First-principles data

Compound, Functional, Remark, Result
the Σ53 (950)[001] symmetric tilt grain boundary in bcc Mo, r²SCAN, this method missed its lab check, interfacial energy of the grain boundary 2.231 J m⁻²; excess volume per unit interface area 0.25 Å
(-112) twin interface in beta-Ga2O3, r²SCAN, not checked against measurements, specific grain boundary energy 0.651 J m⁻²; interfacial excess volume per unit area 0.05 Å